Compound	Case	Functional	Remark	Isotropic hyperfine coupling constant of ¹⁷⁷Hf [MHz]	¹⁷⁷Hf anisotropic hyperfine parameter b (A∥ = a + 2b) [MHz]
2H-AlN	Hf replacing Al complexed with Hf replacing Al (HfAl–HfAl), charge +1, spin 1/2, about Cs symmetry, nucleus: Hf with 4 N at 2.03 to 2.08 Å, part of the defect and with the most spin, mean of 2 alike	r2SCAN on HSE06 geometries	hardly checked against measurements for such a metal; the orbital term is left out, and may be large; the isotropic part lacks core polarization	52.6	24.6